First-principles data

WV2O8 [Cm], N_O, site 2a at 0.9 0 0.11 / r2SCAN with HSE06 band edges / zero phonon line (hole capture at charge -1): 1.74 eV / relaxation energy (hole capture at charge -1): 0.87 eV / mean phonon energy (hole capture at charge -1): 61 meV / lower bound on the Huang Rhys factor (hole capture at charge -1): 14.3 / classical barrier to nonradiative capture (hole capture at charge -1): 0.22 eV / emission peak if radiative (hole capture at charge -1): 0.87 eV